Si vacancy near the interface of SiO2 on the polar faces of 4H-SiC (model 4), in 4H-SiC, 6.4 Å from C-face SiO2/4H-SiC(000-1) interface 2, site coordinated by 4 C by DFT (r2SCAN) (remark: one site in one model; a metastable level in HSE06; the defect moves or rebonds away from this site; the same calculation in HSE06 missed its lab check) -> transition level above valence band of 4H-SiC (+1/-1) 1.42 eV